Simulation summary

interstitial H at the (011) TB in C54-type TiSi₂ (one solute per 1.13 nm² of boundary, lattice parameters ordered a < b < c) was studied in DFT-PBEsol (remark: not checked against measurements), where its interstitial segregation energy from bulk TiSi₂ at the lowest-energy segregation site (negative if exothermic) equals -0.47 eV.